Computed values

Sn₄Ge₂Si₃C₃ (Cm, no. 8) / PBEsol+D3 (remark: doubtful: it includes the strain energy of another functional's geometry) / alloy formation enthalpy from the P3m1 parent compounds Ge₂SiC and Sn₂SiC 6.971 meV per atom